Computed values

[r2SCAN+D3(BJ)] Sb3AsS6 (P21/m), 2D sheet, 2-layer: ionization potential = 5.41 eV
[rev-vdW-DF2+SOC] Mn2CoO6 (P-31m), 2D sheet, 1-layer (remark: doubtful: the run may have ended in a false, metastable or unconverged electronic or spin state): ionization potential = 7.85 eV
[r²SCAN] LiBi3O4At2 (Amm2), (110) surface, 4.0 Å film: ionization potential = 5.24 eV
[PBEsol] CuClI(100) (P-1), slab thickness = 8.1 Å: ionization potential = 6.11 eV
[r²SCAN] Cs2UO4 (I4/mmm), (100) surface, 6.6 Å film: ionization potential = 3.18 eV
[PBEsol] Ga2GeSe (I-42d), (110) surface, 4.0 Å film: ionization potential = 5.23 eV
[HSE06] WSTe, neutral W-on-Te antisite in a sheet, 48-atom cell (remark: doubtful): ionization potential = 5.51 eV
[r2SCAN+D3(BJ)] GaAl2N3(100) (C2/m), slab thickness = 12.3 Å: ionization potential = 4.79 eV
[HSE06] Cd4S3Se(010) (C2/m), slab thickness = 7.7 Å: ionization potential = 5.64 eV
[PBEsol] Ga2AlAs3(10-10) (P31m), slab thickness = 12.0 Å: ionization potential = 5.15 eV
[r2SCAN+rVV10] Ca2MgS3(11-20) (P-3m1), slab thickness = 9.7 Å: ionization potential = 4.67 eV
[LDA] SnPtS2Se2 (C2/m), 2D sheet, 1-layer (remark: doubtful): ionization potential = 5.76 eV
[PBEsol] Sc2Zn2O5(10-10) (P-3m1), slab thickness = 5.5 Å: ionization potential = 6.31 eV
[PBEsol] KO3Br(11-20) (R3m), slab thickness = 8.9 Å: ionization potential = 6.63 eV
[PBEsol] Sr2CdPAs(100) (Cmc21), slab thickness = 8.7 Å: ionization potential = 3.67 eV
[optPBE-vdW] Na2CrO4(100) (I-42m), slab thickness = 5.5 Å: ionization potential = 6.50 eV